Simulation summary

| Crystal | Space group | Case | experiment | Theory | Remark | Calculated E_g^dir [eV] |
|---|---|---|---|---|---|---|
| zinc blende CdS | F-43m | - | band gap 2.5 eV (cubic, 298 K) | r2SCAN+D3(BJ) | - | 1.550 |
| GeSb2Se2Te2 | - | freestanding sheet | - | HSE06@PBE | doubtful: the step to a band edge, which was taken from another method's bands, may not hold here | 1.079 |